Calculated properties

When Pd4CrCu11 (space group Amm2) (close pair) is calculated with GGA-PBEsol, the density of states within about 0.4 eV of the Fermi energy is 0.449 states/eV per atom, the spin polarization ratio near the Fermi energy is 25.63 %, the M$_{tot}$ per cell is 6.709 Bohr magnetons, the maximum spin magnetic moment on a single atom is 2.925 Bohr magnetons and the energy change ΔE on forming the pair from isolated defects is 0.125 eV.

When MoNbS$_2$Se$_2$ (space group #6) is calculated with HSE06+D3(BJ), the density of states within about 0.4 eV of the Fermi energy is 0.251 states/eV per atom.